Relaxed structures from a DFT study of randomly placed Mo atoms on Ta sites in Ta (Im-3m); 12.0 per 100 lattice sites

They can include metastable forms, forms that only their symmetry keeps from distorting, and reference structures, such as a clean host or a free molecule. Many lattices were held, and may come from another functional. Learned potentials proposed many of the starting structures, and made any amorphous part.

A periodic cell (24 Mo and 176 Ta atoms), relaxed in PBEsol with the lattice free:
200
Lattice="-3.2489 -6.5029 -12.9975 3.247 -13.0216 6.5071 -14.6457 -1.6341 4.8845" pbc="T T T"
Ta -4.853 -8.137 -11.344
Ta -3.191 -6.513 -9.751
Ta -6.519 -9.79 -9.748
Ta -3.216 -9.75 -9.722
Ta -6.511 -6.512 -9.75
Mo -1.599 -14.632 -8.104
Ta -8.19 -11.396 -8.125
Ta -4.85 -11.362 -8.118
Ta -1.58 -11.419 -8.094
Ta -11.359 -8.162 -8.088
Ta -8.161 -8.173 -8.09
Ta -14.697 -8.073 -8.118
Ta -4.895 -8.14 -8.131
Ta -4.866 -4.89 -8.126
Ta -6.473 -16.244 -6.526
Ta -3.241 -16.22 -6.541
Ta -6.503 -13.051 -6.52
Ta -3.26 -13.065 -6.538
Mo -13.017 -13.038 -6.469
Ta -9.76 -13.026 -6.459
Ta -16.271 -9.807 -6.531
Mo -9.782 -9.778 -6.499
Ta -6.482 -9.778 -6.493
Ta -13.056 -9.739 -6.507
Ta -3.187 -9.734 -6.514
Ta -12.994 -6.503 -6.492
Ta -9.774 -6.473 -6.496
Ta -6.509 -6.503 -6.476
Ta -3.23 -6.538 -6.547
Ta -8.213 -17.868 -4.904
Ta -4.863 -17.887 -4.881
Ta -1.643 -17.901 -4.871
Ta -14.646 -14.651 -4.892
Ta -11.399 -14.679 -4.89
Ta -8.199 -14.705 -4.877
Ta -4.874 -14.649 -4.857
Ta -1.559 -14.601 -4.855
Ta -14.641 -11.405 -4.861
Ta -11.428 -11.405 -4.909
Ta -8.163 -11.373 -4.899
Ta -4.865 -11.391 -4.889
Ta -1.555 -11.43 -4.876
Ta -11.38 -8.166 -4.886
Ta -8.165 -8.171 -4.906
Ta -14.698 -8.137 -4.882
Ta -1.607 -4.925 -4.859
Ta -4.839 -8.117 -4.847
Ta -1.632 -8.08 -4.842
Ta -4.828 -4.907 -4.843
Ta -8.159 -4.843 -4.846
Ta -6.5 -16.283 -3.261
Ta 0.036 -16.332 -3.276
Ta -9.799 -12.987 -3.256
Ta -6.525 -13.024 -3.262
Ta -3.227 -9.807 -3.253
Ta -6.539 -6.51 -3.252
Mo -3.244 -6.506 -3.26
Ta -9.747 -19.545 -3.207
Ta -6.533 -19.517 -3.243
Mo -9.79 -16.279 -3.238
Ta -3.225 -16.251 -3.241
Ta -13.046 -16.224 -3.218
Ta -13.047 -13.048 -3.188
Ta -3.263 -13.017 -3.249
Mo 0.005 -13.005 -3.248
Mo -16.246 -9.762 -3.231
Ta -9.785 -9.779 -3.215
Ta -6.507 -9.758 -3.248
Ta -13.027 -9.745 -3.247
Ta -16.236 -6.519 -3.191
Ta -13.05 -6.546 -3.214
Ta -9.777 -6.549 -3.238
Ta -6.469 -3.282 -3.237
Ta -3.215 -3.197 -3.225
Ta -8.178 -14.671 -1.659
Ta -14.626 -17.942 -1.62
Ta -11.433 -17.913 -1.633
Ta -8.176 -17.861 -1.644
Ta -4.869 -17.894 -1.612
Mo -14.654 -14.661 -1.632
Ta -11.352 -14.673 -1.635
Ta -4.885 -14.65 -1.618
Ta -1.557 -14.604 -1.616
Ta -11.443 -11.372 -1.569
Ta -8.145 -11.402 -1.614
Ta -4.883 -11.391 -1.627
Ta -1.561 -11.425 -1.631
Ta -14.643 -11.332 -1.599
Ta -11.42 -8.167 -1.578
Mo -14.64 -8.146 -1.606
Ta -8.131 -8.147 -1.614
Ta -4.832 -8.096 -1.616
Ta -1.692 -8.093 -1.632
Ta -14.651 -4.859 -1.6
Ta -11.385 -4.858 -1.633
Ta -4.826 -4.921 -1.613
Ta -1.664 -4.949 -1.625
Ta -8.168 -4.849 -1.647
Mo -1.613 -1.626 -1.624
Mo -13.02 -19.529 0.019
Ta -9.78 -16.294 0.043
Ta -6.512 -16.262 -0.016
Ta -3.233 -16.259 0.026
Ta 0.003 -16.298 0.024
Ta -13.063 -16.214 0.006
Ta -13.062 -13.076 0.021
Ta -9.778 -13.022 0.021
Ta -6.511 -13.032 0.014
Ta -3.276 -13.021 -0.012
Mo -0.002 -13.001 0.022
Mo -13.031 -9.752 0
Ta -9.743 -9.753 0.034
Ta -6.494 -9.754 0.021
Ta -3.252 -9.804 0.013
Ta -0.006 -9.714 -0.036
Ta -13.036 -6.5 0.003
Ta -9.772 -6.524 -0.01
Ta -6.544 -6.507 -0.021
Mo -3.258 -6.508 0.023
Ta 0.052 -6.542 -0.027
Ta -6.519 -3.266 -0.001
Ta -3.241 -3.209 -0.027
Ta -0.041 -3.247 -0.029
Ta -9.762 -3.287 0.059
Ta -11.439 -17.935 1.617
Ta -11.372 -14.64 1.644
Ta -1.624 -14.595 1.635
Ta 1.608 -14.603 1.587
Ta -11.458 -11.354 1.623
Ta -8.146 -11.395 1.641
Ta -1.61 -11.423 1.637
Ta -14.595 -11.321 1.642
Ta -14.572 -8.176 1.646
Ta -4.88 -8.089 1.637
Ta -1.64 -8.116 1.573
Ta -4.878 -4.936 1.624
Ta -1.638 -4.915 1.601
Ta -8.166 -1.603 1.599
Ta -4.882 -1.633 1.624
Ta -8.13 -17.875 1.686
Ta -8.122 -14.672 1.678
Ta -4.876 -14.645 1.692
Ta -4.839 -11.412 1.668
Ta -11.41 -8.171 1.673
Ta -8.142 -8.099 1.702
Ta -14.686 -4.854 1.653
Ta -11.366 -4.927 1.661
Ta -8.132 -4.943 1.691
Ta -6.533 -12.991 3.247
Ta -6.508 -9.788 3.238
Ta -6.528 -3.248 3.22
Ta -9.799 -16.27 3.275
Mo -6.512 -16.263 3.277
Ta -13.069 -16.234 3.252
Ta -13.035 -13.052 3.281
Ta -9.798 -12.982 3.298
Mo -3.257 -13.012 3.262
Ta 0.053 -13.034 3.299
Mo -13.001 -9.777 3.273
Ta -9.76 -9.827 3.304
Ta -3.237 -9.711 3.278
Ta -0.016 -9.727 3.281
Ta 0.006 -6.568 3.288
Ta -13.045 -6.488 3.257
Mo -9.771 -6.534 3.263
Mo -6.504 -6.524 3.27
Ta -3.207 -6.539 3.318
Ta -12.967 -3.287 3.255
Ta -9.766 -3.23 3.269
Ta -1.662 -11.439 4.847
Ta -11.376 -14.661 4.891
Ta -8.091 -14.641 4.911
Ta -4.913 -14.626 4.873
Ta -1.693 -14.62 4.857
Mo -11.415 -11.387 4.88
Ta -8.082 -11.396 4.949
Ta -4.894 -11.409 4.913
Ta 1.604 -11.377 4.886
Ta -4.966 -8.15 4.887
Ta -11.36 -8.11 4.858
Ta -8.16 -8.117 4.899
Mo -1.633 -8.145 4.87
Ta -11.332 -4.956 4.891
Ta -8.148 -4.941 4.884
Ta -9.754 -16.258 6.54
Ta -13.027 -13.002 6.475
Ta -9.82 -12.989 6.477
Mo -6.528 -13.026 6.521
Ta -3.255 -13.018 6.537
Ta 0.025 -13.048 6.486
Ta -12.988 -9.803 6.49
Ta -9.825 -9.829 6.489
Mo -6.538 -9.764 6.496
Ta -13.048 -6.53 6.516
Ta -8.157 -14.576 8.137
Ta -8.125 -11.387 8.145
Ta -11.394 -14.636 8.183
Ta -11.413 -11.4 8.206
Mo -9.77 -13.008 9.751
Ta -11.38 -14.638 11.367

A periodic cell (24 Mo and 176 Ta atoms), relaxed in PBEsol with the lattice free:
200
Lattice="-0.0036 -6.4924 -13.0156 -13.0075 -6.4984 3.2533 -6.517 13.0145 -6.5243" pbc="T T T"
Ta -6.535 6.509 -19.517
Mo -8.154 4.919 -17.91
Ta -9.744 3.315 -16.353
Ta -6.53 0.057 -16.275
Ta -12.988 3.271 -16.299
Ta -6.59 3.31 -16.307
Ta -6.542 6.491 -16.342
Ta -8.121 -1.634 -14.702
Ta -4.918 -1.634 -14.68
Ta -17.878 1.684 -14.686
Ta -14.658 1.662 -14.697
Ta -4.86 1.681 -14.678
Ta -4.896 4.893 -14.654
Ta -17.846 -1.625 -14.631
Ta -14.657 -1.628 -14.635
Ta -11.404 -1.596 -14.632
Ta -11.365 1.665 -14.636
Ta -8.181 1.681 -14.635
Ta -11.365 4.853 -14.638
Ta -8.156 4.907 -14.585
Ta -9.74 -3.249 -13.057
Ta -9.839 6.591 -13.054
Mo -6.532 -6.482 -13.02
Ta -3.228 -6.497 -12.994
Mo -16.282 -3.225 -13.019
Ta -12.977 -3.242 -13.017
Ta -6.535 -3.213 -13.026
Ta -3.289 -3.249 -13.029
Ta -13.013 0.022 -13.012
Ta -9.75 -0.024 -13.014
Ta -6.522 0.011 -13.035
Ta -3.257 0.039 -12.995
Ta -16.279 0.061 -13.025
Ta -6.496 3.237 -13.025
Ta -16.278 3.271 -12.994
Ta -13.05 3.264 -13.044
Mo -9.773 3.277 -13.026
Mo -6.528 6.517 -13.035
Ta -14.668 -1.643 -11.454
Ta -14.638 -8.097 -11.387
Ta -11.337 -8.15 -11.373
Ta -8.155 -8.123 -11.422
Ta -4.943 -8.055 -11.417
Ta -8.116 -4.858 -11.387
Ta -4.938 -4.857 -11.403
Ta -14.667 -4.846 -11.448
Ta -11.367 -4.845 -11.364
Ta -1.646 -4.82 -11.375
Ta -4.91 -1.644 -11.377
Ta -1.642 -1.643 -11.415
Ta -17.933 1.613 -11.36
Ta -14.63 1.639 -11.376
Ta -4.917 1.622 -11.38
Ta -11.37 1.667 -11.404
Ta -8.177 1.675 -11.408
Ta -14.622 4.904 -11.425
Ta -11.378 4.877 -11.449
Ta -8.173 4.905 -11.442
Ta -4.952 4.911 -11.423
Ta -8.148 8.125 -11.434
Ta -8.137 -1.659 -11.344
Ta -11.361 -1.647 -11.348
Ta -13.026 -9.736 -9.773
Mo -9.747 -9.739 -9.759
Ta -9.747 -6.488 -9.779
Ta -3.27 -6.477 -9.76
Mo -9.749 -3.242 -9.774
Ta -16.224 -0.03 -9.753
Ta -13.028 -0.033 -9.751
Ta -9.754 0.038 -9.769
Ta -6.489 0.002 -9.764
Ta -6.537 3.27 -9.763
Ta -9.813 6.497 -9.762
Ta -6.527 9.744 -9.782
Ta -13.03 -6.452 -9.745
Ta -6.49 -6.477 -9.719
Ta -13.088 -3.254 -9.724
Ta -16.236 -3.242 -9.697
Mo -6.463 -3.239 -9.744
Ta -3.268 -3.226 -9.695
Ta -3.247 -0.022 -9.739
Ta -16.237 3.285 -9.744
Ta -13.005 3.303 -9.726
Ta -9.801 3.3 -9.697
Ta -13.016 6.465 -9.715
Ta -6.536 6.512 -9.747
Ta -11.369 -8.119 -8.151
Ta -8.151 -8.13 -8.167
Ta -11.329 -4.842 -8.154
Ta -8.134 -4.802 -8.189
Ta -11.322 -1.664 -8.166
Ta -8.112 -1.633 -8.174
Ta -17.927 1.61 -8.189
Ta -17.932 4.89 -8.159
Ta -4.876 4.881 -8.153
Mo -14.639 -4.892 -8.127
Mo -4.892 -4.851 -8.148
Ta -1.589 -4.918 -8.115
Mo -14.641 -1.627 -8.139
Mo -4.92 -1.607 -8.138
Mo -1.635 -1.615 -8.145
Ta -14.621 1.631 -8.139
Ta -11.392 1.594 -8.121
Ta -8.118 1.597 -8.101
Ta -4.908 1.623 -8.123
Mo -14.639 4.899 -8.147
Mo -11.376 4.906 -8.14
Ta -8.155 4.925 -8.107
Ta -8.18 8.125 -8.122
Ta -11.396 8.166 -8.143
Ta -16.235 -3.256 -6.558
Ta -13.043 -3.267 -6.557
Ta -3.3 -3.219 -6.573
Ta -16.243 -0.025 -6.554
Ta -3.259 -0.05 -6.561
Ta -16.245 3.279 -6.561
Ta -16.23 6.486 -6.557
Ta -13.026 -9.708 -6.479
Ta -13.042 -6.47 -6.51
Ta -9.725 -6.47 -6.506
Ta -6.484 -6.443 -6.541
Ta -9.696 -3.221 -6.47
Ta -6.48 -3.233 -6.53
Ta -0.037 -3.192 -6.544
Ta -13.026 -0.055 -6.546
Ta -9.736 -0.042 -6.477
Mo -6.51 -0.029 -6.518
Ta -3.275 3.244 -6.504
Ta -12.987 3.327 -6.537
Ta -9.81 3.278 -6.507
Ta -6.524 3.272 -6.545
Ta -13.02 6.466 -6.545
Mo -9.802 6.503 -6.521
Ta -6.49 6.527 -6.512
Ta -9.752 9.833 -6.501
Ta -6.547 9.792 -6.494
Ta -11.349 -8.095 -4.883
Ta -14.639 -4.841 -4.852
Ta -11.333 -4.838 -4.851
Ta -11.374 -1.665 -4.883
Ta -14.635 -1.629 -4.857
Mo -8.119 -1.634 -4.872
Ta -4.918 -1.624 -4.876
Ta -1.647 -1.619 -4.866
Ta -17.891 1.64 -4.905
Ta -14.614 1.616 -4.909
Ta -11.393 1.587 -4.902
Ta -8.119 1.649 -4.897
Ta -4.949 1.603 -4.914
Ta -1.634 1.613 -4.893
Ta -17.902 4.89 -4.91
Ta -14.656 4.885 -4.876
Mo -11.38 4.899 -4.904
Ta -8.125 4.888 -4.895
Ta -4.92 4.851 -4.862
Ta -11.367 8.132 -4.94
Ta -8.176 8.093 -4.925
Ta -14.67 8.177 -4.906
Ta -4.864 8.174 -4.861
Ta -8.101 -4.841 -4.818
Ta -4.921 -4.829 -4.819
Ta -13.02 -6.502 -3.287
Mo -9.752 -3.225 -3.258
Mo -6.518 -3.235 -3.259
Ta -16.272 0.016 -3.259
Ta -9.747 -0.031 -3.264
Ta -6.567 -0.033 -3.302
Ta -3.294 0.013 -3.262
Mo -6.535 3.243 -3.28
Ta -3.255 3.227 -3.26
Ta -16.261 3.253 -3.309
Ta -12.987 3.276 -3.3
Ta -9.815 3.281 -3.31
Ta -16.265 6.499 -3.28
Ta -12.987 6.499 -3.306
Ta -9.791 6.491 -3.275
Ta -3.265 6.475 -3.261
Ta -9.706 -6.523 -3.218
Ta -12.986 -3.229 -3.21
Ta -3.248 -3.245 -3.249
Ta -12.979 -0.024 -3.233
Ta -1.625 -1.614 -1.663
Ta -11.385 1.641 -1.659
Ta -8.104 1.615 -1.659
Ta -11.312 -4.843 -1.625
Ta -8.135 -4.783 -1.639
Ta -8.126 -1.659 -1.61
Ta -14.653 -1.618 -1.63
Mo -11.341 -1.643 -1.629
Ta -4.94 -1.609 -1.628
Ta -4.951 1.61 -1.635
Ta -1.626 1.628 -1.638
Ta -14.651 1.657 -1.627
Ta -12.986 -6.47 -0.002
Ta -6.483 -3.269 0.024
Ta -12.985 -3.215 -0.026
Mo -9.754 -3.228 -0.023
Ta -12.972 -0.019 -0.026
Ta -9.801 0.012 -0.041
Ta -11.321 -4.826 1.616

A periodic cell (24 Mo and 176 Ta atoms), relaxed in PBEsol with the lattice free:
200
Lattice="-0.0037 -6.4959 13.0015 0.0023 -12.9989 -6.5042 16.301 -0.0005 -0.0048" pbc="T T T"
Ta 9.764 -12.959 -6.465
Ta 1.623 -11.426 -4.877
Ta 4.845 -11.401 -4.932
Mo 8.151 -11.363 -4.901
Ta 14.689 -11.364 -4.911
Ta 11.466 -11.325 -4.922
Mo 0.001 -12.989 -3.27
Ta 6.551 -12.967 -3.294
Ta 9.769 -12.96 -3.28
Ta 13.018 -12.98 -3.256
Ta 3.259 -9.756 -3.287
Ta 6.538 -9.777 -3.311
Ta 9.768 -9.773 -3.298
Ta 0.008 -9.716 -3.286
Ta 3.292 -12.997 -3.231
Ta 13.05 -9.747 -3.248
Ta 9.801 -6.513 -3.243
Ta 1.593 -11.4 -1.656
Ta 14.703 -11.386 -1.654
Ta 4.889 -8.134 -1.653
Ta 14.69 -8.115 -1.664
Ta 4.848 -4.84 -1.684
Ta 1.601 -14.591 -1.647
Ta 4.904 -14.617 -1.612
Ta 8.167 -14.618 -1.646
Ta 11.435 -14.637 -1.581
Ta 14.675 -14.615 -1.635
Ta 4.906 -11.383 -1.627
Ta 8.159 -11.38 -1.586
Ta 11.409 -11.363 -1.614
Ta 1.624 -8.123 -1.647
Ta 8.151 -8.139 -1.635
Ta 11.421 -8.135 -1.627
Ta 1.644 -4.865 -1.644
Ta 8.143 -4.882 -1.638
Ta 11.431 -4.886 -1.627
Ta 14.69 -4.871 -1.646
Mo 13.035 -16.253 0.012
Ta 3.258 -16.238 0.022
Ta 6.55 -16.224 0.024
Ta 3.256 -13.012 0.018
Ta 9.777 -13.025 0.041
Ta 13.057 -12.969 -0.019
Ta 16.285 -13.007 0.036
Ta 3.257 -9.767 -0.014
Ta 6.519 -9.755 0.009
Ta 9.804 -9.749 0.025
Ta 13.08 -9.723 0.048
Ta 16.265 -9.739 0.02
Ta 3.257 -6.5 -0.016
Ta 6.506 -6.496 -0.012
Ta 9.791 -6.5 0.006
Ta 13.089 -6.523 0.008
Ta 16.277 -6.527 0.025
Ta 9.794 -3.254 -0.01
Ta 0.029 -3.206 -0.032
Ta 3.22 -3.231 -0.016
Ta 6.509 -3.242 -0.03
Ta 13.054 -3.239 -0.008
Ta 9.777 -16.243 0.068
Ta 6.556 -13.041 0.05
Mo 8.152 -14.651 1.64
Ta 11.487 -14.605 1.63
Ta 14.652 -14.646 1.636
Ta 1.611 -11.373 1.613
Ta 8.166 -11.348 1.65
Ta 1.647 -8.142 1.598
Ta 4.88 -8.138 1.636
Ta 8.151 -8.123 1.643
Ta 11.427 -8.086 1.65
Ta 1.62 -4.88 1.622
Ta 4.872 -4.873 1.622
Ta 8.154 -4.879 1.63
Ta 14.665 -4.867 1.643
Ta 8.154 -1.655 1.619
Ta 1.627 -1.564 1.632
Ta 4.858 -1.592 1.574
Ta 11.414 -1.615 1.615
Ta 14.716 -1.573 1.629
Ta 1.581 -14.652 1.68
Ta 4.893 -14.661 1.684
Ta 4.888 -11.386 1.655
Ta 11.44 -11.396 1.676
Ta 14.642 -11.421 1.681
Mo 14.668 -8.114 1.654
Ta 11.458 -4.906 1.665
Ta 13.024 -16.271 3.24
Ta 9.782 -16.204 3.226
Ta 9.722 -13.069 3.234
Ta 16.296 -3.267 3.241
Ta 3.256 -3.239 3.248
Ta 6.511 -3.243 3.245
Ta 13.058 -3.205 3.225
Ta 3.221 -16.289 3.29
Mo 6.537 -16.238 3.262
Mo 16.272 -16.239 3.264
Ta 0.008 -12.976 3.31
Ta 3.232 -12.982 3.265
Ta 6.569 -13.044 3.271
Mo 13.054 -13.029 3.264
Ta 3.197 -9.765 3.312
Ta 6.519 -9.765 3.278
Ta 0.001 -9.722 3.275
Ta 9.828 -9.721 3.301
Ta 13.034 -9.697 3.259
Ta 0.002 -6.546 3.255
Ta 3.228 -6.533 3.286
Ta 6.512 -6.494 3.263
Ta 9.801 -6.51 3.299
Mo 13.055 -6.5 3.268
Ta 9.797 -3.247 3.264
Ta 8.149 -17.888 4.78
Mo 14.669 -14.634 4.845
Ta 14.621 -11.367 4.839
Mo 1.617 -17.868 4.87
Ta 4.904 -17.882 4.877
Ta 11.397 -17.853 4.884
Ta 14.653 -17.826 4.852
Ta 1.631 -14.623 4.872
Ta 4.872 -14.645 4.867
Mo 8.149 -14.647 4.873
Ta 11.438 -14.617 4.881
Ta 11.411 -11.459 4.865
Mo 1.618 -11.398 4.884
Ta 4.881 -11.417 4.91
Ta 8.196 -11.384 4.907
Mo 1.614 -8.125 4.879
Ta 4.9 -8.137 4.894
Ta 8.134 -8.112 4.895
Mo 11.42 -8.091 4.88
Ta 14.637 -8.082 4.887
Ta 1.62 -4.85 4.875
Ta 4.883 -4.874 4.894
Ta 8.163 -4.864 4.901
Ta 14.616 -4.874 4.878
Ta 11.467 -4.82 4.879
Ta 6.562 -19.466 6.503
Ta 0.022 -16.252 6.452
Ta 3.232 -16.286 6.456
Ta 6.559 -16.252 6.496
Ta 9.713 -16.263 6.465
Mo 13.059 -16.23 6.458
Mo 3.226 -12.974 6.487
Ta 6.545 -13.043 6.454
Mo 9.795 -13.028 6.462
Ta 13.09 -13.013 6.474
Ta 16.295 -12.975 6.45
Ta 0.046 -9.767 6.472
Ta 3.177 -9.768 6.469
Ta 6.516 -9.759 6.518
Ta 9.819 -9.696 6.474
Ta 13.004 -9.715 6.461
Ta 0.012 -6.513 6.482
Ta 3.226 -6.524 6.495
Ta 6.506 -6.495 6.53
Ta 9.836 -6.469 6.495
Ta 12.991 -6.491 6.539
Ta 0.003 -3.239 6.48
Ta 11.417 -14.634 8.044
Ta 14.657 -14.65 8.075
Ta 1.654 -14.612 8.057
Ta 4.861 -14.602 8.065
Ta 8.182 -14.573 8.101
Mo 1.641 -11.37 8.116
Ta 4.852 -11.386 8.096
Ta 8.196 -11.405 8.073
Ta 11.392 -11.408 8.064
Ta 14.654 -11.357 8.087
Ta 14.682 -8.12 8.11
Mo 11.411 -4.851 8.128
Ta 1.589 -4.849 8.129
Ta 14.695 -4.819 8.118
Ta 4.828 -8.169 8.162
Ta 1.638 -8.138 8.157
Ta 8.177 -8.095 8.15
Ta 11.38 -8.097 8.173
Ta 4.894 -4.853 8.167
Ta 8.131 -4.897 8.18
Ta 0.032 -12.958 9.674
Ta 3.229 -12.99 9.707
Ta 6.508 -12.996 9.724
Ta 13.044 -13.003 9.716
Ta 0.013 -9.75 9.732
Ta 6.536 -9.754 9.73
Ta 9.784 -9.776 9.739
Mo 3.223 -9.743 9.734
Ta 13.023 -9.747 9.73
Mo 9.786 -6.464 9.74
Ta 13.038 -6.441 9.718
Ta 0.038 -6.509 9.792
Ta 3.196 -6.478 9.79
Ta 6.47 -6.535 9.756
Ta 8.177 -8.093 11.348
Ta 11.373 -8.076 11.342
Ta 14.649 -8.12 11.347
Mo 1.647 -8.127 11.375
Ta 4.85 -8.119 11.376
Ta 0.023 -6.48 12.911
Mo 3.233 -6.503 12.97
Ta 13.037 -6.503 12.985
